Calculated properties

strontium metatantalate(101̄1) in P3̄1m (10.4-Å-thick slab) was studied in HSEsol+SOC, where its electron affinity χ equals 2.3 eV.